First-principles data

[r2SCAN] AlGaIn2Se4 (space group P3m1, #156): D_calc = 4.74 g/cm^3, E_compound − E_competing phases = 69 meV atom⁻¹, cohesive energy of the solid = 3.37 eV/atom
[LDA against the same mixture relaxed again] Pt2LaSr7 (space group C2, #5), compare: mixture: LDA energy relative to the mixture of competing phases = 42 meV atom⁻¹